Computed values

We ran HSE06 on rhombohedral HgSi2O4 [R-3m] and found that its magnetization M is 0.00 μ_B/atom. We ran HSE06, as a correction to r²SCAN+rVV10 on the (1 0 0) orthorhombic Ti2Pb3O7 surface [Cmc21] (atoms: as cut, against: water) and found that its ionization energy (HSE06) is 5.16 eV and its E_vac − EC (HSE06) is 1.74 eV. We ran r²SCAN on Zr7Ni8RuAs8 [Pm] and found that its ρ is 8.30 g cm⁻³, its cohesive energy of the solid is 5.27 eV atom⁻¹ and its total DOS at the Fermi energy is 0.55 per eV per atom. When triclinic In3Sc7S12 [P-1] is calculated with PBEsol, the ρ is 3.75 g cm⁻³ and the E_hull (compound itself excluded from the hull) is 15 meV atom⁻¹.